The (11-20) surface of LiFeN (space group P63mc) (4.4 Å film) was studied in PET-OMat-S (machine-learned potential), where its surface energy equals 1.33 J m-2.

Within HSEsol, O8 Sn1 Ti1 Zr2 (space group I$\bar{4}$m2) is found to have a theoretical E$_{g}$ of 4.87 eV.

Ni substituting for Cu in CuBi2 (space group I4/mcm) (1 in 8) was studied in GGA-PBE, where its electronic DOS in a window of about ±0.4 eV centered on the Fermi energy equals 0.510 states/eV per atom.

Within GGA-PBE, As1 Ca6 N1 Sb2 (space group Fm$\bar{3}$m) (remark: doubtful: the cell and its end members may not have kept one structure) is found to have a mixing enthalpy with respect to Pm$\bar{3}$m Ca$_{3}$NSb and Pm$\bar{3}$m Ca$_{3}$AsSb of -10.10 meV atom⁻¹.

ordered NaTa$_{0.5}$Nb$_{0.5}$O$_{3}$ (11$\bar{2}$0) (space group R$\bar{3}$) (11.1 Å slab) was studied in GGA-PBE, where its E$_{vac}$ − E$_{CBM}$ equals 3.56 eV.

The (001) surface of tetragonal scheelite BiVO4 (space group I41/a) (5.8 Å film) was studied in PET-MAD-S 1.6+D3(BJ) (machine-learned potential), where its surface energy equals 0.57 J m-2.

Within r²SCAN, the (110) surface of TiZrN2 (space group P4/mmm) (4.4 Å film) is found to have a workfunction of 2.47 eV.

Within RPBE, As2 In5 N1 P2 (11$\bar{2}$0) (space group R3m) (4.2 Å slab) (remark: doubtful: it includes the strain energy of another functional's geometry) is found to have a surface energy of 0.26 J m-2.

Within DFT-LDA, a (110)-oriented film of In1 Sb1 (t ≈ 9 Å, outermost Sb atoms replaced with As) is found to have a theoretical lowest direct bandgap of 0.655 eV.

Within GGA-PBE, wurtzite CdS (11$\bar{2}$0) (6.3 Å slab) is found to have an E$_{vac}$ − E$_{CBM}$ of 4.09 eV. In experiments on CdS (P63mc), the electron affinity is 4.5 eV (n-type).

Within GGA-PBEsol, the neutral nitrogen vacancy (site 2 of 3) in C1 N5 Zr6 (space group P$\bar{3}$m1) (periodic cell with 36 atoms) is found to have an electronic DOS in a window of about ±0.4 eV centered on the Fermi energy of 0.310 states/eV per atom.

Sb2 Se1 Te2 (space group R3m) was studied in r2SCAN+D4, where its reciprocal of the direction-averaged inverse hole effective mass equals 0.284 m_0.

Selenium substituting for sulfur (next to 1 Hg and 3 Zn) in ordered Hg$_{0.5}$Zn$_{0.5}$S (space group P6$_{3}$mc) (1 of 16 replaced) was studied in HSE06@PBE, where its theoretical largest eigenvalue gap in the neighborhood of the Fermi level equals 1.388 eV and its theoretical E$_{LUMO}$ − E$_{HOMO}$ equals 1.388 eV.

B1 CdO (001) (4.7 Å slab) was studied in WC, where its theoretical E$_{g}$ equals 0.00 eV. When bulk CdO (Fm-3m) is measured, the optical gap is 2.1 eV (mostly optical gaps, may exceed electronic gap).

Within PET-MAD-S 1.6+D3(BJ) (machine-learned potential), ordered Zn$_{0.5}$Hg$_{0.5}$Se$_{0.5}$Te$_{0.5}$ (11$\bar{2}$0) (space group R3m) (4.3 Å slab) is found to have a surface energy of 0.27 J m-2.

Within r²SCAN, germanium substituting for aluminum in Al4 C4 Th1 (space group I4/m) (1 of 12 replaced) is found to have a cell length a of 8.249 Å, a cell length c of 3.316 Å, an average nearest-neighbor distance at the 4-coordinate dopant site of 2.000 Å and a volume change per atom of 0.144 %.

Within r²SCAN, Ga1 Nb1 O4 (010) (space group Cmmm) (13.4 Å slab) is found to have an ionization potential (IP) of 7.51 eV.

Within GGA-PBE, Zr3CN2 (space group I4/mmm) is found to have an electronic DOS in a window of about ±0.4 eV centered on the Fermi energy of 0.261 states/eV per atom.

rhombohedral Bi (11$\bar{2}$0) (9.2 Å slab) was studied in WC, where its surface energy equals 0.45 J m-2. Experimentally, Bi (phase not stated) has a mean surface energy of 0.55 J/m² (523 K).

Phosphorus substituting for germanium in zinc-blende GeC (1 of 16 replaced) was studied in BLYP+D3 (remark: doubtful), where its total magnetization of the cell equals 0.000 μB and its highest spin moment of any atom equals 0.000 μB.

Within GGA-PBE, Al3 N2 P1 (100) (space group Imm2) (8.4 Å slab) is found to have a surface energy of 1.12 J m-2.

Nb1 O5 Ta1 (010) (space group Cm) (5.8 Å slab) was studied in vdW-DF-C09, where its theoretical E$_{g}$ equals 2.30 eV.

Within MACE-MPA-0 (machine-learned potential), a neutral Hf vacancy in HfTi2N3 (space group P-3m1) (24-atom cell, from the pure elements) is found to have a formation enthalpy of 3.05 eV.

Within PBE+D3(BJ), arsenic substituting for sulfur in Mo1 S2 Te2 V1 (space group P$\bar{6}$m2) (with 25% arsenic) (remark: doubtful) is found to have an electronic DOS in a window of about ±0.4 eV centered on the Fermi energy of 0.606 states/eV per atom, a spin polarization near the Fermi level of -0.91 % and a total magnetization of the cell of 0.570 μB.